monoclinic SnAg2BaSe2S2 [C2]; r2SCAN+rVV10; rigidity modulus: 16.0 GPa; elastic modulus: 42.2 GPa; Poisson ratio (ν): 0.32; theoretical density: 5.49 g/cm3; inverse volume compressibility: 36.7 GPa; universal elastic anisotropy (AU): 0.61
TaNi4 [I4/m]; r2SCAN; first-neighbor distance r(Ni–Ni): 2.48 Å; minimum Ta–Ni interatomic distance: 2.56 Å